Calculated properties

We ran MACE-MPA-0 (machine-learned potential) on β-SiC ((001) biaxial strain, ε = +1%) and found that its energy relative to the unstrained cell is 2.294 meV/atom and its mean in-plane stress, positive in tension is 3.452 GPa. When CoCu (space group Pmm2) (+0.75% biaxial strain in the (001) plane) is calculated with MEAM (force field), the energy relative to the unstrained cell is 0.899 meV/atom and the mean in-plane stress, positive in tension is 1.662 GPa. When PbSi5C6 (space group P3m1) (-3.6% biaxial strain in the (0001) plane) is calculated with GFN1-xTB (tight binding), the energy relative to the unstrained cell is 46.69 meV/atom and the mean in-plane stress, positive in tension is -18.06 GPa. We ran PBE+D3(BJ) on InGa3TeSe3 (space group P3m1, No. 156) ((0001) biaxial strain, ε = +3%) and found that its energy relative to the unstrained cell is 11.78 meV/atom and its mean in-plane stress, positive in tension is 2.276 GPa. When In3PAsSb (space group Imm2) (+1.5% biaxial strain in the (001) plane, other dimensions held) is calculated with PET-OMAD-S (machine-learned potential), the energy relative to the unstrained cell is 4.462 meV/atom and the mean in-plane stress, positive in tension is 1.574 GPa. When ordered MoSe0.5Te1.5 (space group P3m1, No. 156) (+0.8% axial strain in the [0001] direction) is calculated with rev-vdW-DF2, the energy relative to the unstrained cell is 0.138 meV/atom and the uniaxial stress, positive in tension is 0.351 GPa. When TaWTi6C8 (space group P2/m, No. 10) (-0.75% axial strain in the [010] direction) is calculated with MACE-MPA-0 (machine-learned potential), the energy relative to the unstrained cell is 0.887 meV/atom and the uniaxial stress, positive in tension is -3.692 GPa. When rutile SnO2 (space group P42/mnm) (-3% uniaxial strain along [001]) is calculated with DFT-PBEsol, the energy relative to the unstrained cell is 10.97 meV/atom and the uniaxial stress, positive in tension is -9.745 GPa. We ran DFT-PBEsol on HfO2 (space group P42/nmc) (+2% uniaxial strain along [001], other dimensions held) and found that its energy relative to the unstrained cell is 3.915 meV/atom and its uniaxial stress, positive in tension is 6.109 GPa. When CeZn5 (space group P6/mmm) (+2.4% biaxial strain in the (11-20) plane, other dimensions held) is calculated with PET-OMat-S (machine-learned potential), the energy relative to the unstrained cell is 9.873 meV/atom and the mean in-plane stress, positive in tension is 3.441 GPa. When Mo6PbS8 (space group R-3, No. 148) ((0001) biaxial strain, ε = -1.5%) is calculated with SevenNet-0 (machine-learned potential), the energy relative to the unstrained cell is 2.497 meV/atom and the mean in-plane stress, positive in tension is -1.422 GPa. We ran PET-OMat-S+D3(BJ) (machine-learned potential) on Mg4Zn3O7 (space group R3m, No. 160) ((0001) biaxial strain, ε = +0.5%) and found that its energy relative to the unstrained cell is 0.497 meV/atom and its mean in-plane stress, positive in tension is 1.685 GPa. We ran DFT-PBEsol on sinoite (Si2N2O) ((001) biaxial strain, ε = -1.5%) and found that its energy relative to the unstrained cell is 5.553 meV/atom and its mean in-plane stress, positive in tension is -4.562 GPa. When CrPdOSe (space group Cm, No. 8) ([010]–[100] shear strain: +2.25%) is calculated with PET-OMat-S (machine-learned potential) (remark: doubtful: it relaxed to a cell whose proportions differ from the given one's by over 8%), the energy relative to the unstrained cell is 1.041 meV/atom and the shear stress is 0.767 GPa. We ran DFT-PBEsol on Zr3Ga2 (space group P4/mbm, No. 127) ((001) biaxial strain, ε = -0.75%) (remark: doubtful) and found that its energy relative to the unstrained cell is 1.250 meV/atom. We ran PET-OMat-S (machine-learned potential) on In4PAs2Sb (space group R3m, No. 160) ((0001)-plane biaxial strain: -2.25%, cell clamped out of plane) and found that its energy relative to the unstrained cell is 10.97 meV/atom and its mean in-plane stress, positive in tension is -2.703 GPa. We ran DFT (r2SCAN) on PbSn4S5 (space group I4/mmm) (-0.75% biaxial strain in the (001) plane) and found that its energy relative to the unstrained cell is 1.441 meV/atom and its mean in-plane stress, positive in tension is -1.235 GPa. We ran DFT-PBEsol on SiGe (space group Pmma) (+3.6% shear strain between [010] and [100]) and found that its energy relative to the unstrained cell is 3.633 meV/atom and its shear stress is 1.500 GPa. We ran DFT-PBEsol on ScInAl2N4 (space group I-4, No. 82) ((001) biaxial strain, ε = -1%) and found that its energy relative to the unstrained cell is 1.417 meV/atom and its mean in-plane stress, positive in tension is -1.783 GPa. When AuCuSn8 (space group C222, No. 21) ((001) biaxial strain, ε = +0.5%) is calculated with SevenNet-l3i5 (machine-learned potential), the energy relative to the unstrained cell is 0.229 meV/atom and the mean in-plane stress, positive in tension is 0.287 GPa. We ran DFT (r2SCAN) on enargite-type Cu3PSe4 ((100) biaxial strain, ε = +0.5%) and found that its energy relative to the unstrained cell is 0.346 meV/atom and its mean in-plane stress, positive in tension is 0.650 GPa. We ran DFT-PBEsol on ordered ZnSe0.4Te0.6 (space group R3m, No. 160) ((0001) biaxial strain, ε = -2.4%) and found that its energy relative to the unstrained cell is 11.15 meV/atom and its mean in-plane stress, positive in tension is -2.882 GPa. We ran PBE+D3(BJ) on ordered In1.5Al0.5O3 (space group R3, No. 146) ((0001) biaxial strain, ε = -3.6%) and found that its energy relative to the unstrained cell is 35.81 meV/atom and its mean in-plane stress, positive in tension is -13.77 GPa. We ran PET-MAD-S 1.6+D3(BJ) (machine-learned potential) on columbite CaNb2O6 ((001) biaxial strain, ε = +0.75%) and found that its energy relative to the unstrained cell is 0.730 meV/atom and its mean in-plane stress, positive in tension is 1.220 GPa.